DFT results

DD-RSH-CAM predicts that substitutional Zr on the La site in rhombohedral La3YO6 (space group R-3) (remark: further charges may be stable) has a (1+/1−) thermodynamic transition level above the valence band edge of 6.09 eV and a (1+/1−) thermodynamic transition level below the conduction band edge of 0.61 eV. r2SCAN with HSE06 band edges predicts that antisite Ga on the Ag sublattice in tetragonal AgGaSiS4 (space group I-4) (at the chemical potential limit most favorable to the defect) has a charge-state +2 formation energy (EF at the VB maximum) of -1.67 eV, a charge-state +1 formation energy (EF at the VB maximum) of -0.09 eV, a charge-state 0 formation energy (EF at the VB maximum) of 1.69 eV, a charge-state -1 formation energy (EF at the VB maximum) of 5.39 eV, a charge-state -2 formation energy (EF at the VB maximum) of 7.97 eV and a charge-state -3 formation energy (EF at the VB maximum) of 11.85 eV. r2SCAN with HSE06 band edges predicts that an O vacancy in monoclinic RbBe2P3O10 (space group C2/c) (8f position, fractional coordinates 0.2, 0.12, 0.6, synthesis conditions most favouring the defect) (remark: further charges may be stable) has a defect formation enthalpy with the Fermi energy at midgap of 1.64 eV. r2SCAN predicts that the trigonal Ba3ZnNb2O9 (01-12) surface (space group P-3m1) (outermost layer a half-occupied layer of O, subsurface BaNbO) has a mean of the two principal surface stresses (tension positive) of 0.9 N/m. r2SCAN with HSE06 band edges predicts that Zr on Y's site in A-type Y2O3 (space group P-3m1) (in the growth that favours it most) has a charge-state +1 formation energy (EF at the VB maximum) of -3.50 eV and a charge-state -1 formation energy (EF at the VB maximum) of 6.74 eV. HSE06 predicts that the monoclinic AgAs3O8 (110) surface (space group C2/m) (outermost layer a half-occupied layer of AgAs, subsurface 2 O, from the bulk band edges) has an E_vac − E_VBM of 6.85 eV. r2SCAN+rVV10 predicts that the monoclinic Ag2In2Te3S (20-1) surface (space group C2) (outermost layer Ag, subsurface S, from the bulk band edges) has an E_vac − E_VBM of 5.44 eV. HSE06 gives a defect pair of substitutional N on the O site and substitutional Zr on the Al site in alpha-Al2O3 (space group R-3c) a (2+/1+) thermodynamic transition level above the valence band edge of 1.10 eV, a (2+/1+) thermodynamic transition level below the conduction band edge of 7.01 eV, a (1+/0) thermodynamic transition level above the valence band edge of 2.12 eV, a donor ionization energy (1+/0) of 5.99 eV, an acceptor ionization energy (0/1−) of 6.91 eV and a (0/1−) thermodynamic transition level below the conduction band edge of 1.20 eV. r2SCAN with HSE06 band edges gives Pm on Ca's site in Ca2Sb2O7 (space group Imma) (site 4c at 0.25 0.25 0.25, in the growth that favours it most) a defect formation enthalpy with the Fermi energy at midgap of -1.17 eV. r2SCAN with HSE06 band edges predicts that substitutional Na on the Ba site in rhombohedral Ba3(PO4)2 (space group R-3m) (Wyckoff 6c, x = 0, y = 0, z = 0.21) has an acceptor ionization energy (0/1−) of 1.24 eV and a (0/1−) thermodynamic transition level below the conduction band edge of 5.76 eV. r2SCAN gives the Ruddlesden-Popper Sr2TiO4 (101) surface (outermost layer a half-occupied layer of O, subsurface Sr) a surface energy γ of 1.16 J/m2. r2SCAN predicts that the (10-10) surface of Sc2In (space group P63/mmc) (ending in half a plane of Sc over ScIn) has a surface relaxation Δz of the outer Sc atoms (relative to the slab center, outward positive) of -0.36 angstrom.